Calculated properties

According to G0W0@ωB97X-D3(BJ)//ωB97X-D3(BJ), gaseous AsCl2(NEtMe) (name: dichloro(ethylmethylamino)arsine) has an ionisation energy of occupied level 1, counted from the highest, degenerate levels grouped of 9.4 eV, an ionisation energy of occupied level 2, counted from the highest, degenerate levels grouped of 10.3 eV, an ionisation energy of occupied level 3, counted from the highest, degenerate levels grouped of 11.1 eV, an ionisation energy of occupied level 4, counted from the highest, degenerate levels grouped of 11.6 eV, an ionisation energy of occupied level 5, counted from the highest, degenerate levels grouped of 11.8 eV and an ionisation energy of occupied level 6, counted from the highest, degenerate levels grouped of 12.6 eV.

According to rev-vdW-DF2, the reaction HI* → H* + I* on Ni-terminated δ-Ni2Si(100) (axes b < a < c) precovered with 6.7 I per nm² (supercell area of 1.05 nm²) (remark: this method missed its lab check on clean surfaces' barriers; the barrier may be too high, as the path starts above the reactants' lowest state; the saddle is mainly another motion than the bond's breaking) has an energy barrier for the surface reaction from the adsorbed initial state of 0.27 eV and a reverse Ea relative to isolated adsorbed products of 0.95 eV.

According to r2SCAN, an In atom (with a share of the trapped electrons; neighbours O at 2.13, 2.20, 2.22 and 2.29 Å; nearest metal In at 2.85 Å; 2.49 Å from the defect) at interstitial H (charge -1; as a hydroxyl; nearest metals Zn at 2.5 Å, In at 2.5 Å, Zn at 2.6 Å, In at 2.7 Å and Zn at 2.7 Å) in amorphous In-Zn oxide (In:Zn = 1:3) (remark: a learned potential made the glass; it may ionize in a larger cell; metals trap two of the electrons, and in HSE06 such forms are almost never as stable as charge +1) has a ns(defect) − ns(no defect) within the same atom's sphere of 0.09.

At the PBEsol ΔSCF on r2SCAN+rVV10 geometries level, a surface Ta atom (bonded to H and 3 N; level with the adsorbate-free surface's top heavy atom) beside reacted MeOH (split into CH3O (on Ta) and H (on Ta)) on bare θ-TaN(0001), ending in Ta (θ = 1.12 nm⁻²) (remark: its lab check passed, but had no case like this; the surface is metastable, as it has a lower form; its calibration, in a metal, may not carry over; other products may be lower) shows an EB(Ta 4f7/2) (EF = 0, calibrated to one experimental line) of 22.53 eV.

At the r2SCAN on HSE06 geometries level, an indium–manganese defect pair (In_Ga–Mn_Ga) in hexagonal GaN (charge +1, spin 3/2, about C1 symmetry, nucleus: Mn with 4 N at 1.86 to 1.93 Å, part of the defect and with the most spin) (remark: transition-metal guests' couplings missed their lab check; the orbital term is left out, and may be large) shows a ⁵⁵Mn isotropic hyperfine coupling constant of -64.8 MHz and an axial hyperfine constant b(⁵⁵Mn) (A∥ = A_iso + 2b) of -22.9 MHz.

According to HSE06 on r2SCAN geometries, an O atom (bonded to 2 In and 2 Zn; 3.14 Å from the defect) at an O vacancy (charge 0; the missing O was bonded to 1 In and 3 Zn; nearest metals Zn at 1.5 Å, Zn at 1.6 Å, Zn at 1.6 Å, In at 2.4 Å and Zn at 3.6 Å) in amorphous In-Ga-Zn oxide (In:Ga:Zn = 1:1:4) (remark: such values missed their lab check; a learned potential made the glass) has a ¹⁷O quadrupolar coupling constant C_Q of -1.59 MHz.

According to r2SCAN, a C dangling bond (backed by three Si) with added OH near the interface of Al2O3 on 4H-SiC(0001) (depth 1.1 Å in the 4H-SiC, Al2O3 on C-face (000-1), interface 2) (remark: one site in one model; shallow levels aren't counted; a lower structure may be missing; the passivant also bonds to other atoms; its depth differs with its charge) has a stable charge state q for all Fermi levels in the 4H-SiC gap of 0.00 e.

At the HSE06 on r2SCAN geometries level, 4H-SiC (P63mc) with a substitutional Be concentration of 1.3×10²¹/cm³ (2.78% of C lattice sites) (charge-neutral periodic doping, quasicubic site bonded to 4 silicon atoms, cell fixed to the undoped r2SCAN lattice, dopant site symmetry 3m, no spin-orbit interaction) (remark: not checked against measurements; another form is close in energy, and other methods may prefer it; the valence band edge is ill-defined) shows a doping-induced shift of the lowest level of the split valence band edge (majority spin) of -0.193 eV, a spectral weight w of the lowest-lying sublevel of the majority-spin valence-band edge of 74 %, a majority-spin VB edge shift (doped − undoped), second-lowest split level of 1.100 eV and a share of the valence-band-edge spectral weight in its second-lowest split component (majority spin) of 23 %.